Computed values

Compound; Space group; Functional; E_form [eV per atom]
Sr₂AuN; Cmcm, #63; r2SCAN; -0.8